{"formula": "alpha-Al2O3", "sg": "R-3c", "case": "C on Al's site next to F on O's site, charge +1, spin 1/2, about C1 symmetry, nucleus: Al with 6 O at 1.76 to 2.17 Å, 3.14 Å from the atom with the most spin", "xc": "r2SCAN on HSE06 geometries", "quadrupole coupling constant C_Q(²⁷Al) [MHz]": 7.19, "spin density integrated over the atom's Voronoi cell [electrons]": 0.007}
{"formula": "w-AlN", "case": "Zn_Al-Zn_Al, charge 0, spin 1, about Cs symmetry, nucleus: Al with 4 N at 1.87 to 1.90 Å, 2.91 Å from the atom with the most spin", "xc": "r2SCAN on HSE06 geometries", "remark": "sensitive to the k-mesh", "quadrupole coupling constant C_Q(²⁷Al) [MHz]": 4.01, "spin density integrated over the atom's Voronoi cell [electrons]": -0.004}